{"formula": "monoclinic ZrO₂", "case": "lead atom occupying a zirconium lattice site, net spin 1 μB at charge -1 and 0 μB at charge -2", "xc": "DD-r2SCAN", "remark": "one charge is never the lowest (negative U); such values missed their lab check", "Franck–Condon shift dFC in charge state -1, from the geometry of charge state -2 [eV]": 1.02, "Huang–Rhys factor on the q = -1 potential energy surface, starting from the q = -2 structure": 19, "effective vibrational energy ħΩ of the charge -1 state along the -1/-2 configuration coordinate [meV]": 49, "Franck–Condon shift dFC in charge state -2, from the geometry of charge state -1 [eV]": 1.06, "Huang–Rhys factor on the q = -2 potential energy surface, starting from the q = -1 structure": 20, "effective vibrational energy ħΩ of the charge -2 state along the -1/-2 configuration coordinate [meV]": 47}
{"formula": "Si-I", "case": "substitutional platinum dopant paired with fluorine in an interstitial position, net spin 1 μB at charge 0 and 0 μB at charge -1, in a metastable form at charge 0", "xc": "DFT (r2SCAN)", "remark": "such values missed their lab check", "Franck–Condon shift dFC in charge state 0, from the geometry of charge state -1 [eV]": 0.10, "Huang–Rhys factor on the q = 0 potential energy surface, starting from the q = -1 structure": 5.5, "effective vibrational energy ħΩ of the charge 0 state along the 0/-1 configuration coordinate [meV]": 17, "Franck–Condon shift dFC in charge state -1, from the geometry of charge state 0 [eV]": 0.11, "Huang–Rhys factor on the q = -1 potential energy surface, starting from the q = 0 structure": 6.1, "effective vibrational energy ħΩ of the charge -1 state along the 0/-1 configuration coordinate [meV]": 18}
{"formula": "4H-SiC", "sg": "No. 186", "case": "silicon-on-carbon antisite defect paired with hydrogen in an interstitial position, on the hexagonal site of C, net spin 0 μB at charge +1 and 1 μB at charge 0, in a metastable form at charge +1", "xc": "HISS", "remark": "one charge is never the lowest (negative U); from an extrapolated curve; such values missed their lab check", "Franck–Condon shift dFC in charge state 0, from the geometry of charge state +1 [eV]": 1.71}
{"formula": "monoclinic HfO2", "sg": "P21/c", "case": "interstitial H next to interstitial O, net spin 1 μB at charge 0 and 0 μB at charge -1", "xc": "hybrid DFT (HSE06)", "remark": "one charge is never the lowest (negative U); such values missed their lab check", "Franck–Condon shift dFC in charge state 0, from the geometry of charge state -1 [eV]": 1.43, "Huang–Rhys factor on the q = 0 potential energy surface, starting from the q = -1 structure": 42, "effective vibrational energy ħΩ of the charge 0 state along the 0/-1 configuration coordinate [meV]": 30, "Franck–Condon shift dFC in charge state -1, from the geometry of charge state 0 [eV]": 1.75, "Huang–Rhys factor on the q = -1 potential energy surface, starting from the q = 0 structure": 51, "effective vibrational energy ħΩ of the charge -1 state along the 0/-1 configuration coordinate [meV]": 31}